crystal; space group; case; measured; method; remark; surface energy [J/m²]
Ca35PdN12Te18; P1; (2-10) surface; -; r2SCAN; -; 0.6
ordered Cu2Te2.5Se0.5; No. 59; (010) surface plane; -; r2SCAN; -; 0.2
PdH6C4O4; No. 11; (20-1) surface plane; -; r2SCAN+rVV10; -; 0.1
BaCu2Al3; No. 191; (11-21) surface plane; -; r2SCAN+rVV10; -; 1.1
TiAs; No. 194; (10-10) surface plane; -; r2SCAN; -; 1.2
ordered Hf0.5Zr0.5RuH3; No. 225; (211) surface plane; -; r2SCAN; perhaps lowered by a distortion; 0.1
Ta3V7Si6; No. 8; (31-2) surface plane; -; r2SCAN; -; 2.6
RbCeCuTe4; P4/nmm; (110) surface; -; r2SCAN+rVV10; perhaps lowered by a distortion; 0.5
BaZn(SeO3)2; No. 14; (011) surface plane; -; r2SCAN+rVV10; perhaps lowered by a distortion; 0.6
SrSbSe3; No. 19; (011) surface plane; -; r2SCAN+rVV10; -; 0.4
NbCoRu; No. 74; (013) surface plane; -; r2SCAN; -; 2.6
BaDyCuTe3; Cmcm; (011) surface; -; r2SCAN+rVV10; -; 0.5
La6MgCo2; No. 71; (100) surface plane, NSP calculation; -; r2SCAN; -; 0.8
Ru2Ir; No. 63; (010) surface plane; -; r2SCAN+rVV10; -; 3.4
TlSnS3; No. 2; (1-21) surface plane; -; r2SCAN; -; 0.2
BiMnVO5; No. 2; (10-2) surface plane; -; r2SCAN+U; -; 0.6
MgZn4Te5; I-4; (120) surface; -; r2SCAN; -; 0.3
orthorhombic perovskite CaTaO2N; -; (001) surface plane; -; r2SCAN; -; 1.2
Gd3Pd4Si4; Immm; (114) surface; -; r2SCAN+rVV10; -; 1.5
Ag2CdGeTe3Se; No. 8; (001) surface plane; -; r2SCAN; may be polar; 0.7
PbSnTeSe; No. 160; (11-20) surface plane; -; r2SCAN+rVV10; -; 0.4
HgGa2Te4; No. 121; (102) surface plane; -; r2SCAN+rVV10; -; 0.4
LuNiGa; No. 62; (210) surface plane, NSP calculation; -; r2SCAN; -; 1.5
Rb2ZrV2O8; P-3; (0001) surface; -; r2SCAN+U; -; 0.1
Zr4Pd2N; No. 227; (331) surface plane; -; r2SCAN; -; 2.1
Mg3IrO6; No. 146; (01-15) surface plane; -; r2SCAN; may be polar; 1.5
zinc blende ZnSe; -; (100) surface plane; ZnSe (F-43m): surface energy = 0.6 J/m² ((110) face, fracture energy, fracture experiments); r2SCAN; -; 0.6
Ba4InO; No. 63; (130) surface plane; -; r2SCAN+rVV10; perhaps lowered by a distortion; 0.5
Sc2HfSe4; No. 65; (110) surface plane; -; PBEsol; -; 0.7
LaPdCd2; No. 63; (112) surface plane; -; r2SCAN; -; 1.0
In2MoO6; P321; (01-11) surface; -; r2SCAN+rVV10; -; 1.2
spinel Lu2MgSe4; -; (311) surface plane; -; r2SCAN; -; 0.7